{"compound": "Sn₃Si₄Ge₇", "space_group": "No. 44", "system": "Pb at the Si position (site 4 of 4), site fraction 1/8", "method": "r2SCANh", "computed largest E_g near the Fermi energy [eV]": 0.587, "computed HOMO-LUMO gap [eV]": 0.587}